{"compound": "CuNiSe2", "space_group": "P-1, No. 2", "method": "r2SCAN", "imaginary part of the interband dielectric function at 3 eV": 5.7, "imaginary part of the interband dielectric function at 5 eV": 7.6}